tetragonal YC2 (space group I4/mmm) (-1% uniaxial strain along [110]) was studied in DFT (r2SCAN), where its lowest optical phonon at the zone centre (negative if imaginary) equals 322.9 cm⁻¹.
Within DFT (PBEsol), tetragonal GaNi2Si (space group P4/mmm, no. 123) is found to have a lowest optical phonon at the zone centre (negative if imaginary) of 125.1 cm⁻¹, a resistivity from phonons at 300 K (in the basal plane) of 9.621 μΩ cm, a resistivity from phonons at 300 K (along c) of 12.16 μΩ cm, an electron-phonon coupling constant λ of 0.298 and an electrons' mean free path at 300 K of 13.32 nm.
MgDyAlPb2 (space group P3m1) was studied in DFT (PBEsol), where its lowest optical phonon at the zone centre (negative if imaginary) equals 56.32 cm⁻¹.
Within SOGGA11, cubic ZnPtTiMg (space group F-43m, no. 216) is found to have a lowest optical phonon at the zone centre (negative if imaginary) of 90.54 cm⁻¹.
Within DFT (PBEsol), rhombohedral Ba2NaKBr6 (space group R3, no. 146) ((0001) biaxial strain, ε = -0.75%) is found to have a lowest optical phonon at the zone centre (negative if imaginary) of 37.13 cm⁻¹, a mean electronic relative permittivity of 2.889, a long-wavelength refractive index (mean over directions) of 1.700 and a birefringence (extraordinary less ordinary index) of -0.007.
Sr2Si3Al (space group P-6m2) was studied in MACE-MPA-0 (machine-learned potential), where its lowest optical phonon at the zone centre (negative if imaginary) equals 32.41 cm⁻¹.
Within MACE-MPA-0 (machine-learned potential), monoclinic TaHfTiGe6 (space group P2, no. 3) (under 1.5 GPa) is found to have a lowest optical phonon at the zone centre (negative if imaginary) of 96.31 cm⁻¹.
Within PET-OMat-S (machine-learned potential), MnHfF6 (space group Fm-3m) is found to have a lowest optical phonon at the zone centre (negative if imaginary) of 17.48 cm⁻¹.